First-principles data

crystal & space group & case & functional & result \\
\hline
YGaAl$_2$N$_4$ & No. 25 & +3.6% strain applied along the [010] axis & BLYP & average electronic part of the relative permittivity 5.717; orientationally averaged refractive index in the long-wavelength limit 2.391 \\
BeCu$_2$Cl$_4$ & No. 121 & 16 GPa & r2SCAN & lowest ω$_{opt}$(Γ) (< 0 if imaginary) 46.42 cm^-1; average electronic part of the relative permittivity 4.189; orientationally averaged refractive index in the long-wavelength limit 2.047; double refraction (n$_e$ − n$_o$) 0.073 \\